Computed values

Task: estimate the SevenNet-l3i5 (machine-learned potential) result for Cu2Ga2Se3Te (C2, No. 5).
Answer: isotropic shear modulus μ (Hill approximation) 22.40 GPa, aggregate Young's modulus Y (VRH) 59.49 GPa, Poisson's ratio (Voigt–Reuss–Hill average) 0.328, polycrystalline longitudinal elastic wave velocity vl 3.998 km s⁻¹, transverse elastic wave velocity in the polycrystal 2.024 km s⁻¹ and Debye temperature from elastic constants 234.3 K

Q: What does DFT-PBEsol give for TiW6Ga (Amm2, No. 38)?
A: The isotropic shear modulus μ (Hill approximation) is 109.3 GPa, the aggregate Young's modulus Y (VRH) is 287.6 GPa, the Poisson's ratio (Voigt–Reuss–Hill average) is 0.315, the polycrystalline longitudinal elastic wave velocity vl is 4.984 km s⁻¹, the transverse elastic wave velocity in the polycrystal is 2.590 km s⁻¹ and the Debye temperature from elastic constants is 345.8 K.

Q: What does rVV10+SOC give for Ga3AlP2Sb2 (Cmm2)?
A: The isotropic shear modulus μ (Hill approximation) is 33.92 GPa, the aggregate Young's modulus Y (VRH) is 84.60 GPa, the Poisson's ratio (Voigt–Reuss–Hill average) is 0.247, the Vickers hardness (empirical model) is 5.122 GPa, the polycrystalline longitudinal elastic wave velocity vl is 4.785 km s⁻¹ and the transverse elastic wave velocity in the polycrystal is 2.774 km s⁻¹.

Task: estimate the PET-OMat-S (machine-learned potential) result for Ba2GaTe4 (P21/m, No. 11).
Answer: isotropic shear modulus μ (Hill approximation) 13.03 GPa, aggregate Young's modulus Y (VRH) 32.99 GPa, highest Gamma-point phonon wavenumber of the calculated cell 208.8 cm^-1, Poisson's ratio (Voigt–Reuss–Hill average) 0.266, polycrystalline longitudinal elastic wave velocity vl 2.771 km s⁻¹ and transverse elastic wave velocity in the polycrystal 1.564 km s⁻¹

Q: What does DFT-PBEsol give for HfZr3C2As2 (P3m1, No. 156)?
A: The isotropic shear modulus μ (Hill approximation) is 87.58 GPa, the aggregate Young's modulus Y (VRH) is 225.0 GPa, the elastic tensor component C11 is 238.8 GPa, the elastic tensor component C12 is 121.8 GPa, the elastic tensor component C13 is 140.3 GPa and the elastic tensor component C33 is 298.4 GPa.

Q: What does DFT-PBEsol give for NaMg2AlS4 (I-42m, No. 121)?
A: The isotropic shear modulus μ (Hill approximation) is 13.97 GPa, the aggregate Young's modulus Y (VRH) is 38.00 GPa, the elastic tensor component C11 is 82.13 GPa, the elastic tensor component C12 is 41.53 GPa and the elastic tensor component C13 is 44.98 GPa.

Task: estimate the DFT-PBEsol result for Li2PbSnS2Se2 (C2).
Answer: isotropic shear modulus μ (Hill approximation) 16.16 GPa, aggregate Young's modulus Y (VRH) 41.44 GPa, Poisson's ratio (Voigt–Reuss–Hill average) 0.282, polycrystalline longitudinal elastic wave velocity vl 3.255 km s⁻¹, transverse elastic wave velocity in the polycrystal 1.794 km s⁻¹ and Debye temperature from elastic constants 208.6 K

Q: What does PET-MAD-S 1.6+D3(BJ) (machine-learned potential) give for Mg3CdO4 (Imm2)?
A: The isotropic shear modulus μ (Hill approximation) is 50.86 GPa, the aggregate Young's modulus Y (VRH) is 135.4 GPa, the Poisson's ratio (Voigt–Reuss–Hill average) is 0.331, the polycrystalline longitudinal elastic wave velocity vl is 6.828 km s⁻¹, the transverse elastic wave velocity in the polycrystal is 3.432 km s⁻¹ and the Debye temperature from elastic constants is 500.7 K.

Q: What does DFT-PBEsol give for In5AlN4As2 (P3m1)?
A: The isotropic shear modulus μ (Hill approximation) is 37.43 GPa, the aggregate Young's modulus Y (VRH) is 99.62 GPa, the elastic tensor component C11 is 158.7 GPa, the elastic tensor component C12 is 67.64 GPa, the elastic tensor component C13 is 61.86 GPa and the elastic tensor component C33 is 183.8 GPa.

Q: What does PET-OMAD-S (machine-learned potential) give for Sc3GaAl2N6 (P-3m1)?
A: The isotropic shear modulus μ (Hill approximation) is 128.5 GPa, the aggregate Young's modulus Y (VRH) is 323.3 GPa, the elastic tensor component C11 is 435.1 GPa, the elastic tensor component C12 is 131.3 GPa, the elastic tensor component C13 is 101.7 GPa and the elastic tensor component C33 is 464.4 GPa.

Q: What does rigid-ion Morse (force field) give for cubic perovskite BaSiO3 (Pm-3m, No. 221)?
A: The isotropic shear modulus μ (Hill approximation) is 76.89 GPa, the aggregate Young's modulus Y (VRH) is 204.3 GPa, the elastic tensor component C11 is 219.6 GPa, the elastic tensor component C12 is 188.7 GPa, the elastic tensor component C44 is 188.7 GPa and the Poisson's ratio (Voigt–Reuss–Hill average) is 0.329.

Q: What does PET-OMAD-S (machine-learned potential) give for InGa5Sb6 (P31m, No. 157)?
A: The isotropic shear modulus μ (Hill approximation) is 24.33 GPa, the aggregate Young's modulus Y (VRH) is 62.30 GPa, the elastic tensor component C11 is 81.45 GPa, the elastic tensor component C12 is 34.62 GPa, the elastic tensor component C13 is 24.44 GPa and the elastic tensor component C33 is 95.14 GPa.

Task: estimate the PET-MAD-S 1.6 (machine-learned potential) result for BeZnPb2SbPAs2 (P1, No. 1).
Answer: isotropic shear modulus μ (Hill approximation) 28.48 GPa, aggregate Young's modulus Y (VRH) 73.02 GPa, highest Gamma-point phonon wavenumber of the calculated cell 521.5 cm^-1, mixing energy relative to BeZnPb2P2As2 and BeZnPb2Sb2As2 in the P1 structure 9.568 meV/atom, Poisson's ratio (Voigt–Reuss–Hill average) 0.282 and polycrystalline longitudinal elastic wave velocity vl 3.828 km s⁻¹

Task: estimate the MACE-MPA-0+D3(BJ) (machine-learned potential) result for Mg3BeN2O (P4/mmm).
Answer: isotropic shear modulus μ (Hill approximation) 97.15 GPa, aggregate Young's modulus Y (VRH) 242.4 GPa, elastic tensor component C11 330.1 GPa, elastic tensor component C12 45.44 GPa, elastic tensor component C13 71.88 GPa and elastic tensor component C33 415.8 GPa

Q: What does PET-OMat-S (machine-learned potential) give for W2SiP (P4mm)?
A: The isotropic shear modulus μ (Hill approximation) is 152.4 GPa, the aggregate Young's modulus Y (VRH) is 374.4 GPa, the elastic tensor component C11 is 376.3 GPa, the elastic tensor component C12 is 166.5 GPa, the elastic tensor component C13 is 139.9 GPa and the elastic tensor component C33 is 422.9 GPa.

Task: estimate the DFT-PBEsol result for In5GaAs3Sb3 (P3m1, No. 156).
Answer: isotropic shear modulus μ (Hill approximation) 22.71 GPa, aggregate Young's modulus Y (VRH) 58.94 GPa, elastic tensor component C11 80.79 GPa, elastic tensor component C12 33.59 GPa, elastic tensor component C13 28.87 GPa and elastic tensor component C33 93.65 GPa

Q: What does DFT-r2SCAN give for AuPd (Pmmn)?
A: The isotropic shear modulus μ (Hill approximation) is 41.56 GPa, the aggregate Young's modulus Y (VRH) is 115.3 GPa, the Poisson's ratio (Voigt–Reuss–Hill average) is 0.387, the polycrystalline longitudinal elastic wave velocity vl is 3.808 km s⁻¹, the transverse elastic wave velocity in the polycrystal is 1.637 km s⁻¹ and the Debye temperature from elastic constants is 217.5 K.

Q: What does PET-MAD-S 1.6 (machine-learned potential) give for WMoSi (Pmmn, No. 59)?
A: The isotropic shear modulus μ (Hill approximation) is 134.8 GPa, the aggregate Young's modulus Y (VRH) is 338.1 GPa, the Poisson's ratio (Voigt–Reuss–Hill average) is 0.255, the polycrystalline longitudinal elastic wave velocity vl is 5.956 km s⁻¹, the transverse elastic wave velocity in the polycrystal is 3.418 km s⁻¹ and the Debye temperature from elastic constants is 460.6 K.

Q: What does PET-OMAD-S (machine-learned potential) give for CsNaS (P63/mmc, No. 194)?
A: The isotropic shear modulus μ (Hill approximation) is 12.16 GPa, the aggregate Young's modulus Y (VRH) is 30.47 GPa, the elastic tensor component C11 is 44.69 GPa, the elastic tensor component C12 is 17.86 GPa, the elastic tensor component C13 is 12.20 GPa and the elastic tensor component C33 is 23.34 GPa.

Task: estimate the DFT-PBEsol result for Rb2AsCl5 (I4mm, No. 107).
Answer: isotropic shear modulus μ (Hill approximation) 6.88 GPa, aggregate Young's modulus Y (VRH) 17.32 GPa, elastic tensor component C11 20.43 GPa, elastic tensor component C12 6.37 GPa and elastic tensor component C13 8.49 GPa

Q: What does PET-OMAD-S (machine-learned potential) give for In2S2Te (I41md, No. 109)?
A: The isotropic shear modulus μ (Hill approximation) is 11.03 GPa, the aggregate Young's modulus Y (VRH) is 27.49 GPa, the elastic tensor component C11 is 46.64 GPa, the elastic tensor component C12 is 2.39 GPa, the elastic tensor component C13 is 9.71 GPa and the elastic tensor component C33 is 27.72 GPa.

Q: What does DFT-PBEsol give for Sr2CdO3 (I4/mmm)?
A: The isotropic shear modulus μ (Hill approximation) is 55.92 GPa, the aggregate Young's modulus Y (VRH) is 141.3 GPa, the elastic tensor component C11 is 166.6 GPa, the elastic tensor component C12 is 68.18 GPa and the elastic tensor component C13 is 59.18 GPa.

Task: estimate the PET-OMAD-S (machine-learned potential) result for ordered K2S0.5Se0.5 (R-3m, No. 166).
Answer: isotropic shear modulus μ (Hill approximation) 9.65 GPa, aggregate Young's modulus Y (VRH) 24.56 GPa, elastic tensor component C11 30.24 GPa, elastic tensor component C12 11.66 GPa, elastic tensor component C13 12.05 GPa and elastic tensor component C33 29.64 GPa

Q: What does SevenNet-0 (machine-learned potential) give for Ca3ZnAl3Sn2 (P-62m, No. 189)?
A: The isotropic shear modulus μ (Hill approximation) is 17.69 GPa, the aggregate Young's modulus Y (VRH) is 47.11 GPa, the elastic tensor component C11 is 69.73 GPa, the elastic tensor component C12 is 39.00 GPa, the elastic tensor component C13 is 32.65 GPa and the elastic tensor component C33 is 72.77 GPa.